We ran hybrid DFT (HSE06) on AgInI₂ (I4/mcm, no. 140) and found that its theoretical band gap is 1.28 eV.
When RbLi₃TiS₄ (P4̄3m, no. 215) is calculated with QSGW, the theoretical band gap is 5.50 eV.
We ran DFT (r2SCAN) on Gd₂IrO₅ (Pnma, no. 62) and found that its theoretical band gap is 0.33 eV.
We ran DFT (r2SCAN) on FeScGaAlN₄ (I4/mmm, no. 139) and found that its theoretical band gap is 0.16 eV.